Calculated properties

compound & space group & theory & ΔH$_{f}$ [eV per atom] \\
\hline
magnesium lead selenide Mg$_{3}$PbSe$_{4}$ & No. 121 & r2SCAN meta-GGA & -1.2 \\